DFT results

Formula & Space group & Case & Functional & Remark & Result & measured \\
\hline
AuSn4(110) surface & Ccce & 5.7 Å film & DFT-LDA & doubtful & density of states within about 0.2 eV of the Fermi level 0.448 states/eV per atom & - \\
Sn2S3Se & C2/m & - & r2SCAN+D3(BJ) & doubtful & electron effective mass 0.47 electron masses & - \\
Hf4Zr2C3N3 & Cm & - & DFT (PBE) & - & density of states within about 0.4 eV of the Fermi level 0.231 states/eV per atom & - \\
MgHgZnTe3 & P3m1 & (11-20) surface, 9.0 Å film & PET-OMat-S (machine-learned potential) & - & surface energy 0.18 J/m² & - \\
SrCo2As2(101) surface & I4/mmm & 3.8 Å film & RPBE & - & ionization energy 4.28 eV & - \\
wurtzite HgTe(10-10) surface & - & 15.9 Å film & DFT (PBE) & - & ionization energy 4.80 eV & HgTe (F-43m): ionisation energy 5.5 eV (photoelectric threshold) \\
Pd4Se(001) surface & P-421c & 8.5 Å film & DFT-LDA & doubtful: it includes the strain energy of another functional's geometry & surface energy 1.60 J/m² & - \\
Hf2Ti7 & Amm2 & (010) surface, 6.8 Å film & DFT-LDA & - & surface energy 2.41 J/m² & - \\